First-principles data

r²SCAN+D3(BJ) predicts that MgIr8 [I4/mmm] has an electronic DOS in a window of about ±0.2 eV centered on the Fermi energy of 0.919 states/eV per atom. HSE predicts that the (10$\bar{1}$0) facet of titanium niobium carbide TiNb$_{2}$C [#194] (film thickness 10.6 Å) has an electronic DOS in a window of about ±0.2 eV centered on the Fermi energy of 0.578 states/eV per atom. r²SCAN+SOC predicts that the (001) surface of Ti2NbIn [Cmcm] (7.1 Å film) has an electronic DOS in a window of about ±0.2 eV centered on the Fermi energy of 1.377 states/eV per atom. r²SCAN gives the (10$\bar{1}$0) facet of scandium gold germanide Sc$_{4}$Au$_{3}$Ge [#166] (film thickness 4.1 Å) an electronic DOS in a window of about ±0.2 eV centered on the Fermi energy of 0.870 states/eV per atom. HSE12s gives a sheet of NbW4S10 [Cm] (2 layers) an electronic DOS in a window of about ±0.2 eV centered on the Fermi energy of 0.204 states/eV per atom. optPBE-vdW gives the (10-10) surface of La3Pt2In3 [P-62m] (13.5 Å film) an electronic DOS in a window of about ±0.2 eV centered on the Fermi energy of 0.743 states/eV per atom. HISS gives the (1 1 0) facet of Cu-Al compound Cu$_{5}$Al$_{4}$ [#139] (film thickness 11.1 Å) an electronic DOS in a window of about ±0.2 eV centered on the Fermi energy of 0.304 states/eV per atom. LDA gives the W-Mo compound WMo [#129] an electronic DOS in a window of about ±0.2 eV centered on the Fermi energy of 0.559 states/eV per atom. MS-B86bl predicts that the (100) surface of UPTe [I4/mmm] (8.0 Å film) has an electronic DOS in a window of about ±0.2 eV centered on the Fermi energy of 1.451 states/eV per atom, a DOS spin polarization near E$_{F}$ of 62.36 % and a highest spin magnetic moment among all atomic sites of 1.705 μB. GGA-PBEsol gives the (101) surface of BaMgAu [P4/nmm] (11.9 Å film) an electronic DOS in a window of about ±0.2 eV centered on the Fermi energy of 0.768 states/eV per atom. r²SCAN gives the (1 0 0) facet of barium manganese iron phosphide BaMnFeP$_{2}$ [#119] (film thickness 3.8 Å) an electronic DOS in a window of about ±0.2 eV centered on the Fermi energy of 0.325 states/eV per atom, a DOS spin polarization near E$_{F}$ of 41.01 % and a highest spin magnetic moment among all atomic sites of 3.702 μB. r²SCAN predicts that the (1 0 0) facet of Ba-Sr-Pd compound Ba$_{2}$Sr$_{3}$Pd [#71] (film thickness 8.8 Å) has an electronic DOS in a window of about ±0.2 eV centered on the Fermi energy of 0.953 states/eV per atom. HISS predicts that the (11$\bar{2}$0) facet of Mg-Sc-Pd-Sn compound MgSc$_{2}$Pd$_{4}$Sn [#166] (film thickness 6.8 Å) has an electronic DOS in a window of about ±0.2 eV centered on the Fermi energy of 0.368 states/eV per atom. GGA-PBEsol gives the (0 0 1) facet of CrB-type manganese monoboride (film thickness 13.2 Å) an electronic DOS in a window of about ±0.2 eV centered on the Fermi energy of 0.527 states/eV per atom, a DOS spin polarization near E$_{F}$ of 10.99 % and a highest spin magnetic moment among all atomic sites of 2.577 μB. HSE03 gives the (100) surface of ZrS [P4/nmm] (8.9 Å film) an electronic DOS in a window of about ±0.2 eV centered on the Fermi energy of 0.541 states/eV per atom. GGA-PBEsol predicts that the (11$\bar{2}$0) facet of Ta$_{3}$TiC$_{2}$Sn$_{2}$ [#156] (film thickness 8.0 Å) has an electronic DOS in a window of about ±0.2 eV centered on the Fermi energy of 0.569 states/eV per atom. GGA-PBEsol gives the (1 0 0) facet of strontium iridium nickel antimonide SrIrNiSb$_{2}$ [#129] (film thickness 11.4 Å) an electronic DOS in a window of about ±0.2 eV centered on the Fermi energy of 0.655 states/eV per atom. LDA predicts that the (1 1 0) facet of Mn-Pt-Al compound MnPt$_{2}$Al [#123] (film thickness 16.1 Å) (remark: not the ground state) has an electronic DOS in a window of about ±0.2 eV centered on the Fermi energy of 0.528 states/eV per atom, a DOS spin polarization near E$_{F}$ of -29.24 % and a highest spin magnetic moment among all atomic sites of 3.935 μB. HSE12s gives the Ba-Pt-Ag compound Ba$_{4}$PtAg$_{2}$ [#12] an electronic DOS in a window of about ±0.2 eV centered on the Fermi energy of 0.525 states/eV per atom. HSE predicts that the (1 1 0) facet of Mo-Co-Al compound MoCo$_{2}$Al [#123] (film thickness 7.6 Å) has an electronic DOS in a window of about ±0.2 eV centered on the Fermi energy of 0.507 states/eV per atom. r²SCAN+D3(BJ) gives a nanosheet of Ta$_{2}$Te$_{2}$Se [#12] (2-layer-thick film) an electronic DOS in a window of about ±0.2 eV centered on the Fermi energy of 0.354 states/eV per atom. r²SCAN predicts that the (1 0 1) facet of Cr-Cu-Al compound CrCuAl [#129] (film thickness 8.3 Å) has an electronic DOS in a window of about ±0.2 eV centered on the Fermi energy of 0.593 states/eV per atom. r²SCAN+D3(BJ)-ATM predicts that the (11$\bar{2}$0) facet of Ag-Cu compound Ag$_{2}$Cu$_{5}$ [#166] (film thickness 5.3 Å) has an electronic DOS in a window of about ±0.2 eV centered on the Fermi energy of 0.321 states/eV per atom. HSE gives the (1 0 0) facet of Sr-Ga compound Sr$_{5}$Ga$_{2}$ [#15] (film thickness 9.0 Å) an electronic DOS in a window of about ±0.2 eV centered on the Fermi energy of 0.850 states/eV per atom.